G0W0@r²SCAN gives Cs3InI4 (space group Im-3m) (against: Si) a calculated G₀W₀ quasiparticle band gap of 4.31 eV.